Computed values

According to scalar-relativistic MP2, an isolated neutral Ti–Sn atom pair (lowest electronic state found, relative to the separated-atom limit) (remark: not checked against measurements) has a pair potential V(r) at r = 0.6 Å of 1039.5 eV, a pair potential V(r) at r = 0.7 Å of 598.8 eV, a pair potential V(r) at r = 0.8 Å of 367.5 eV, a pair potential V(r) at r = 0.9 Å of 237.4 eV, a pair potential V(r) at r = 1 Å of 158.4 eV and a pair potential V(r) at r = 1.1 Å of 106.6 eV.
At the ωB97M-V//ωB97X-D3(BJ) level, the gas-phase dissociative ionization e⁻ + TiCp(OMe) → TiCp + OCH3⁺ (rearranged) + 2 e⁻ (remark: not checked against measurements; a ground state's spin is unsure) shows a thermochemical threshold E$_{th}$(0 K) of 12.16 eV.
According to ωB97X-D3(BJ), the product complex (PC) for the ligand exchange CrO$_{2}$Cl$_{2}$(g) + AlH$_{3}$(g) → CrH(O)$_{2}$Cl(g) + AlH$_{2}$Cl(g) (S = 0) has a r(Cr–Cl) of the scissile bond of 4.05 Å, a bond order (Mayer) of the Cr–Cl bond broken on going from reactants to products of 0.00, a r(Al–H) of the scissile bond of 3.12 Å, a bond order (Mayer) of the Al–H bond broken on going from reactants to products of 0.00, a Cr–H distance (bond formed in the reaction) of 1.54 Å and a Mayer bond index of the Cr-H bond that the reaction creates of 0.72.
According to r²SCAN, a Ga atom (bonded to 4 O; 3.37 Å from the defect) at an O vacancy holding one H (charge -1; as H on metal; the missing O was bonded to 1 In, 1 Ga and 2 Zn; nearest metals Ga at 1.5 Å, Zn at 1.9 Å, Zn at 2.6 Å, In at 2.7 Å and Ga at 3.6 Å) in amorphous oxide with a metal composition of In:Ga:Zn = 1:3:2 (remark: such values missed their lab check; a learned potential made the glass; it may ionize in a larger cell; metals trap two of the electrons, and in HSE06 such forms are almost never as stable as charge +1) has a ⁷¹Ga quadrupolar coupling constant C_Q of 19.3 MHz and a quadrupolar asymmetry of 0.54.
At the ωB97M-V/SMD//B3LYP-D4 with no outer waters level, [Ce(NO$_{3}$)(H$_{2}$O)$_{8}$]²⁺ dissolved in water (capped square antiprismatic, doublet, ligand bound by 1 O; ligand, in any protonation state: nitrate) shows an orbital energy of the HOMO of -9.300 eV, an E$_{LUMO}$ (possibly a diffuse state) of 0.245 eV, a gas-to-solution transfer energy (continuum solvent model) of -1065.0 kJ mol⁻¹ and a dipole moment μ about the centre of mass of 27.06 D.
At the r²SCAN level, an O atom (of a hydroxyl; neighbours Ga at 1.87 Å (which has 4 O), In at 2.21 Å (5 O); H at 0.978 Å; 0.98 Å from the defect) at interstitial H (charge -1; as a hydroxyl; nearest metals Ga at 2.5 Å, In at 2.7 Å, Ga at 3.2 Å, In at 3.2 Å and Ga at 3.5 Å) in amorphous oxide with a metal composition of In:Ga:Zn = 2:2:1 (remark: such values missed their lab check; a learned potential made the glass; it may ionize in a larger cell; metals trap two of the electrons, and in HSE06 such forms are almost never as stable as charge +1; includes a lasting rearrangement of the glass; the sign means little, as η is near 1) shows a ¹⁷O quadrupolar coupling constant C_Q of -5.95 MHz and a quadrupolar asymmetry of 0.92.
According to ωB97M-V//ωB97X-D3(BJ), gaseous CF3CFCH (remark: not checked against measurements) has an adiabatic ionization energy (rearranged cation) of 7.71 eV.
According to r2SCAN-D4//ωB97X-D3(BJ), gaseous Ta(CF3)F4 (name: tetrafluoro(trifluoromethyl)tantalum) (remark: not checked against measurements) has an ionisation energy (vertical) of 11.58 eV, an IP_ad of 9.63 eV, an EA_vert of 0.56 eV, an adiabatic electron affinity (EA_a) of 1.63 eV and a VDE (anion) of 2.93 eV.
According to r²SCAN, cubic germanium (Fd$\bar{3}$m) (pure shear stress on the (001) plane in the [100] direction) has a separation of the neighboring germanium atoms pulled apart most when sheared to 17.5% strain of 2.543 Å, a separation of the neighboring germanium atoms pulled apart most when sheared to 21% strain of 2.557 Å, a separation of the neighboring germanium atoms pulled apart most when sheared to 23.6% strain of 2.564 Å, a separation of the neighboring germanium atoms pulled apart most when sheared to 24.5% strain of 2.565 Å, a separation of the neighboring germanium atoms pulled apart most when sheared to 26.2% strain of 2.567 Å and a separation of the neighboring germanium atoms pulled apart most when sheared to 28% strain of 2.567 Å.
According to rev-vdW-DF2//r2SCAN+rVV10, the reaction O-H* + HfCp2Cl2 → O-Hf(C5H5)Cl2* + CpH (HfCp2Cl2 = dichlorobis(cyclopentadienyl)hafnium) on amorphous HfO$_{2}$ film surface with an areal OH density of 6.7/nm² (in-plane cell area 1.19 nm²) (remark: r2SCAN+rVV10 missed its lab check on barriers; one patch of a glass that a learned potential made) has a surface reaction barrier starting from the adsorbed state of 0.75 eV and an E$_{TS}$ relative to the separated reactants of -0.42 eV.
At the HSE06 level, Ta at an interstitial site (Ta$_{\mathrm{i}}$) in trigonal lithium niobate (remark: a lower state may be missing; spin-orbit coupling matters here, and is left out; less sure for a partly filled d or f shell; an unsure finite-size correction; a charge may not be stable; the host's gap is unsure; the guest may have taken a host atom's site; this method missed its lab check) shows an ε(5+/4+) − E$_{v}$ of 4.19 eV and an E$_{c}$ − ε(5+/4+) of 1.04 eV.
At the PBE0-D3(BJ)//ωB97X-D3(BJ) level, the reaction SnCl$_{3}$(NiPr$_{2}$)(g) + e⁻ → SnCl$_{2}$(NiPr$_{2}$)(g) + Cl⁻(g) (remark: not checked against measurements) shows a thermochemical threshold E$_{th}$(0 K) of -0.30 eV.